Calculated properties

* a single Ga adatom on Mo(110): r2SCAN+rVV10 minimum adatom–Mo distance at the TS of the lowest-barrier hop 2.54 Å, saddle-point height over the outermost atom of the clean surface, lowest-energy hopping path 2.04 Å, QTAIM (Bader) charge at the saddle point of the lowest-barrier hop -0.07 e, magnitude of the adatom's Hirshfeld spin moment at the transition state of the lowest-barrier hop 0.00 μB